r2SCAN meta-GGA run on monoclinic KPSSe (space group Cc) finished: enthalpy of formation = -0.8 eV atom⁻¹
DFT (PBEsol) run on Ti5MoAl2C4 (space group P-3m1) (remark: without LO-TO splitting) finished: ω_max(Γ) = 681 1/cm
r2SCAN meta-GGA run on ZrTi2AgN (space group P4/mmm), +2% uniaxial strain along [110], other dimensions held finished: lowest Γ-point phonon frequency excluding acoustic modes (imaginary reported as negative) = 115.2 1/cm
N12 run on Rb2NaAsF6 (space group Fm-3m) finished: lowest Γ-point phonon frequency excluding acoustic modes (imaginary reported as negative) = 43.44 1/cm, mean clamped-ion dielectric constant = 2.277, mean long-wavelength refractive index = 1.509, birefringence n_∥ − n_⊥ relative to the optic axis = 0.000